r2SCAN gives MnIrPt6 (space group I4/mmm) (remark: doubtful: it includes the strain energy of another functional's geometry) a heat of formation of -0.24 eV atom⁻¹.

MS-B86bl gives CoNi2Ga (space group P4/mmm) a heat of formation of -0.26 eV atom⁻¹.